First-principles data

Crystal	System	Functional	Fluorine-aluminum distance in the transition-state geometry, for the bond that forms [Å]	Boron-oxygen distance in the transition-state geometry, for the bond that forms [Å]	r(B-F) at the TS, bond broken [Å]	Lower bound on the imaginary frequency of the transition state [1/cm]
clean α-Al2O3(0001) surface	ligand transfer O* + BF3 → O-BF2* + F*, which hands F to a top Al atom (originally bonded to 3 O), periodic surface cell, 1.37 nm² in area	r2SCAN+rVV10	1.68	1.42	2.16	58